Calculated properties

| Compound | Symmetry | Case | Functional | Volume [Å³ per atom] |
|---|---|---|---|---|
| HfZrSi2 | P2_1/m | - | CHGNet 0.3.0 (machine-learned potential) | 17.4 |
| InCuO | P2/c | +4.5% uniaxial strain along [100] | PBEsol | 16.9 |